compound & symmetry & method & average volume per atom [Å^3/atom] \\
\hline
monoclinic RbLiSrCl4 & P2_1/m, No. 11 & r2SCAN+rVV10 & 27.1 \\